Calculated properties

crystal  symmetry  case  theory  average distance from each atom to its closest neighbor [Å]  height difference between the highest and lowest nuclei in the film [Å]  shortest interatomic contact [Å]
trigonal In$_2$NAs (11$\bar{2}$0) surface  P3m1, trigonal  3.9 Å thick layer  DFT-PBEsol  2.179  3.205  2.044